## Ir2VNb [P4/mmm]
PET-OMAD-S (machine-learned potential) results
formation energy referenced to the P4/mmm phases of NbIr and VIr: 17.00 meV/atom